Simulation summary

compound & space group & method & film's extinction coefficient k at 248 nm & film's refractive index n at 248 nm \\
\hline
pyrophanite (MnTiO3) & - & r2SCAN+U with the gap of HSE06, with independent particles & 0.48 & 2.30 \\
Pb2As3O6Br & P2_1/m & r2SCAN+rVV10 with the gap of HSE06, with independent particles & 0.27 & 2.89 \\